Computed values

compound & symmetry & system & method & remark & surface energy [J/m²] \\
\hline
HfTiMoNi & P4mm, tetragonal & (110) slab, t$_{film}$ = 9.0 Å & vdW-DF-C09 & - & 2.61 \\
AlB$_{2}$P$_{2}$As & C2, monoclinic & (100) slab, t$_{film}$ = 5.1 Å & r²SCAN+SOC & doubtful: it includes the strain energy of another functional's geometry & 1.32 \\